Computed values

Calculations on the (100) surface of TiPSe (space group Immm) (10.0 Å film) with r²SCAN+SOC (remark: doubtful: it includes the strain energy of another functional's geometry) yield a surface formation energy of 1.14 J/m².
With PBEsol, we obtain for a neutral In self-interstitial in Au12 Bi1 In3 (space group Amm2) (32-atom cell) a near-Fermi-level density of states (DOS, window half-width ≈ 0.4 eV) of 0.277 states/eV per atom.
Calculations on vanadium at the Zr position in S4 Sn1 Zr1 (space group P2_1) (1 in 4) with PBEsol yield a substitution energy E_sub of 2.77 eV.
Calculations on La2RhNiB2N2 (space group P-4m2) with TM yield a near-Fermi-level density of states (DOS, window half-width ≈ 0.4 eV) of 0.292 states/eV per atom.